## YSc3O6 (R-3)
r²SCAN results
average high-frequency dielectric constant: 4.034
polarization-averaged long-wavelength refractive index: 2.009
signed birefringence (n_ε − n_ω): -0.121

## Li4OBrI (I4mm)
GGA-PBEsol results
C33: 30.73 GPa
C44: 16.53 GPa
isotropic Poisson ratio (VRH): 0.226
polycrystalline longitudinal elastic wave velocity v_l: 3.836 km s⁻¹
polycrystalline transverse sound velocity: 2.282 km s⁻¹
Debye temperature derived from elastic moduli: 295.8 K